Calculations on Se on O's site in monoclinic HfO2 (space group P21/c) (on the O site with 4 Hf neighbours at a mean 2.20 Å, net spin 0 μB at charge +4 and 1 μB at charge +3, in a metastable form at charge +3) with HISS (remark: it has rearranged away from the named sites; one charge is never the lowest (negative U); an unsure charge correction) yield a mass-weighted displacement ΔQ between the charge states (+4/+3) of 4.30 amu^½ Å and a largest displacement of an atom between the charge states (+4/+3) of 0.35 Å. With r²SCAN+rVV10, we obtain for one CO2 molecule in hydrogenated amorphous silicon nitride (SiN:H) with 20% H (modelled as Si44N62H26) (remark: not checked against measurements; the glass is a bond-switching model; for the intact gas, which may also react with the glass) a solution energy at the lowest site (from the free gas, negative if bound, median over 5 cells) of -0.24 eV and a solution energy at the lowest site with zero-point energy (from the free gas, negative if bound, median over 5 cells) of -0.21 eV. With ωB97M-V//ωB97X-D3(BJ), we obtain for gaseous CuCl(PH3) (name: chloro(phosphine)copper) a change in the cation's energy on relaxing from the neutral's geometry of -0.13 eV. Calculations on an SnS-type monolayer of SnSe (at -1% biaxial strain, relaxed from a polar start) with HSE06 on r²SCAN+rVV10 geometries (remark: not checked against measurements) yield an in-plane 2D polarization of 290 pC/m and an effective charge of a metal atom over its polar displacement of 5.1 e. With RPBE, we obtain for TaN (space group P-6m2, no. 187) (structure type WC, equal biaxial tensile strain parallel to (11-20), stress-free along the normal) a mean in-plane true stress (at 12% biaxial strain) of 46.5 GPa, a mean in-plane true stress (at 13% biaxial strain) of 46.4 GPa and a mean in-plane true stress (at 14% biaxial strain) of 44.4 GPa. Calculations on the reaction AsH2C(CH3)3(g) → AsHC(CH3)3* + H* (dissociative adsorption; AsHC(CH3)3 goes to the In atom and H to the P atom) at two bonded surface atoms (bare In and bare P) on bare InP(110) (A_cell = 1.47 nm²) with r²SCAN+rVV10 yield a change in the cell's outward dipole (at the transition state, from the surface before the step) of 0.41 e Å and a change in the cell's outward dipole (with the products adsorbed, from the surface before the step) of 0.15 e Å. Calculations on an ordered monolayer of the alkyne C14H26 (R-C≡CH → RCC* + ½ H2, R = dodecyl) on pristine Co(0001) (1-molecule cell, 4.76 molecules/nm²) with optB88-vdW on rev-vdW-DF2 geometries (remark: not checked against measurements; noisy by about 0.05 eV) yield a work function of the uncoated surface of 5.24 eV. Calculations on *CHNH → *HCN + *H on the Al/Ni-terminated NiAl(110) facet with optB88-vdW//rev-vdW-DF2 (remark: the same calculation in rev-vdW-DF2 missed its lab check) yield an activation barrier from the adsorbed reactant of 1.42 eV.